Calculated properties

## In₄LaCa₃ (R3̄m)
r²SCAN results
clean-limit λ_L (r2SCAN, SOC-corrected where applicable): 56 nm
clean-limit coherence length (r2SCAN, with any SOC correction): 823 nm
electron–phonon coupling constant times mean square phonon energy (r2SCAN, including any spin–orbit correction): 55 meV²
α²F-weighted log-average phonon energy from r2SCAN, including any correction for SOC: 7.5 meV

## W₂As₂O₉ (Cmce)
r2SCANh results
calculated min. direct gap: 3.35 eV
calculated band gap in the presence of spin-orbit coupling: 2.87 eV
volumetric mass density: 6.29 g cm⁻³
E_hull (compound itself excluded from the hull): 31 meV atom⁻¹

## PbAgY (P6̄2m)
r²SCAN results
magnetic moment: 0.00 μ_B/atom

## ZrSrP₂ (R3̄m)
Boltzmann equation in r2SCAN results
remark: without scattering by electrons; metallic, and in good metals electrons carry most of the heat; the lattice part leaves out scattering by electrons, so may be too high
lattice thermal conductivity anisotropy ratio κ_max/κ_min at room temperature (BTE, r2SCAN): 1.02
lattice contribution to the thermal conductivity along the least conducting axis at room temperature, calculated by solving the BTE with the r²SCAN functional: 9.08 W m⁻¹ K⁻¹
directionally averaged lattice contribution to the thermal conductivity at room temperature (DFT, r2SCAN): 9.2 W m⁻¹ K⁻¹